a-InGaZnO4 (low density, 4.75 g/cc), O atom (neighbours Ga at 1.87 Å (which has 4 O), In at 2.15 Å (5 O), In at 2.26 Å (5 O), In at 2.27 Å (5 O); 2.49 Å from the defect) at interstitial H (charge -1; as H on metal; nearest metals In at 1.9 Å, In at 2.1 Å, In at 2.8 Å, In at 2.8 Å and Zn at 2.9 Å)
functional: r2SCAN ΔSCF
remark: not checked against measurements; a learned potential made the glass; the structure isn't a minimum in HSE06; usually not the lowest form at this charge; without the cell's charged background, about 0.2 eV higher per unit of positive charge
O 1s BE shift vs. mean O BE of the defect-free film: 0.01 eV